DFT results

Compound & Space group & Method & Remark & Mixing enthalpy with respect to Imm2 Sc$_3$InGaN$_5$ and Imm2 Lu$_3$InGaN$_5$ [meV atom⁻¹] \\
\hline
orthorhombic GaInScLu$_2$N$_5$ & Imm2 & r²SCAN & doubtful: the cell and its end members may not have kept one structure & 8.623 \\